DFT results

Rh₃Ir₂Pt₃ (Immm, no. 71); r²SCAN; n(Rh 4d) per atom summed over filled states: 8.2; mean energy of the filled rhodium 4d states measured from the Fermi level: -2.96 eV; n(Ir 5d) per atom summed over filled states: 7.8; mean energy of the filled iridium 5d states measured from the Fermi level: -3.79 eV; n(Pt 5d) per atom summed over filled states: 8.8; mean energy of the filled platinum 5d states measured from the Fermi level: -4.00 eV
CsK₂MnBr₅ (I4/mcm, no. 140); r2SCAN+U+rVV10; n(Br 4p) per atom summed over filled states: 5.7; occupied Br 4p band center relative to the valence band maximum: -1.51 eV
NaLaCl4 (C2/c); r2SCAN+rVV10; n(La 5d) per atom summed over filled states: 1.5; n(La 4f) per atom summed over filled states: 0.2; occupied La 4f band center relative to the valence band maximum: -1.01 eV; n(Cl 3p) per atom summed over filled states: 5.5; occupied Cl 3p band center relative to the valence band maximum: -1.25 eV
Sc₆CuAg₅ (Immm, no. 71); r²SCAN; n(Sc 3d) per atom summed over filled states: 1.9; mean energy of the filled scandium 3d states measured from the Fermi level: -1.76 eV; n(Cu 3d) per atom summed over filled states: 9.7; mean energy of the filled copper 3d states measured from the Fermi level: -3.19 eV; n(Ag 4d) per atom summed over filled states: 9.7; mean energy of the filled silver 4d states measured from the Fermi level: -5.40 eV